Q: What does r2SCAN on HSE06 geometries give for the boron–hydrogen complex (B_Si–H_i) in β-Si3N4 (charge -1, spin 1/2, about C1 symmetry, nucleus: N with 1 B at 1.62 Å and 2 Si at 1.73 Å, 2.35 Å from the atom with the most spin) (remark: this charge is never the stable one; in a test radical the isotropic part was over 25% off the all-electron value)?
A: The isotropic ¹⁴N hfcc is 8.74 MHz and the nitrogen-14 anisotropic hyperfine parameter (A∥ − a)/2 is 4.56 MHz.